HSE run on monoclinic AgCl2K (#14) finished: computed E_gap = 3.65 eV
r²SCAN run on tetragonal Mn2Pd3 (#139) finished: net magnetization = 0.00 μB/atom
r2SCAN+rVV10 run on tetragonal Ga2GeSb (#122) finished: principal component of the electric field gradient at the gallium site = -3.96 ×10²¹ V/m², gallium electric field gradient (EFG) asymmetry parameter = 0.81, magnitude of the Ga quadrupole coupling constant = 16.4 MHz, highest pure quadrupole resonance frequency of gallium = 9.03 MHz, principal component of the electric field gradient at the germanium site = -0.65 ×10²¹ V/m², germanium electric field gradient (EFG) asymmetry parameter = 0.00
r²SCAN run on monoclinic MoP4 (#15) finished: ρλ along the worst axis = 212 ×10⁻¹⁶ Ω m²
r2SCAN+rVV10 run on orthorhombic AsBaCdPSr (#36) finished: bulk modulus = 45 GPa
r2SCAN+U run on monoclinic La2MgMnO6 (#12) finished: lanthanum 5d occupation number per atom = 1.1, lanthanum 5d band centre (filled states only, valence band top at zero) = -2.35 eV, lanthanum 4f occupation number per atom = 0.2, lanthanum 4f band centre (filled states only, valence band top at zero) = -1.47 eV, manganese 3d occupation number per atom = 4.8, manganese 3d band centre (filled states only, valence band top at zero) = -3.51 eV
r²SCAN run on orthorhombic CeS3Sc (#62) finished: largest magnetic moment from the spin density integrated over an atomic sphere = 0.97 μ_B, relative energy of the lowest-lying non-altermagnetic spin structure (lowest altermagnet taken as zero) = -0.1 meV per magnetic atom
r²SCAN run on Pr6Pd13Cd4 (Im-3m) finished: imaginary part of the interband dielectric function at 0.5 eV = 35, imaginary part of the interband dielectric function at 0.75 eV = 53, imaginary part of the interband dielectric function at 1 eV = 32, imaginary part of the interband dielectric function at 1.25 eV = 25, imaginary part of the interband dielectric function at 1.5 eV = 25, imaginary part of the interband dielectric function at 2 eV = 18
HSE run on orthorhombic CaCrMg14O16 (#47) finished: computed E_gap = 2.10 eV
r²SCAN run on Sc6Mn2Sn (Immm) finished: stiffness matrix element C44 = 28.1 GPa, stiffness matrix element C55 = 46.2 GPa, stiffness matrix element C66 = 41.6 GPa
r2SCAN+rVV10 run on Tl3CuTe2Se6 (C2/m) finished: computed E_gap = 0.00 eV
r²SCAN run on orthorhombic In6Mg2Sr (#71) finished: plasma frequency ω_p = 4.05 eV, root-mean-square Fermi velocity = 7.34 ×10⁵ m/s, ρλ = 23.3 ×10⁻¹⁶ Ω m², lowest plasma frequency ω_p = 3.02 eV, maximum Drude plasma frequency = 5.00 eV, product of resistivity and electron mean free path along the most favourable axis = 15.4 ×10⁻¹⁶ Ω m²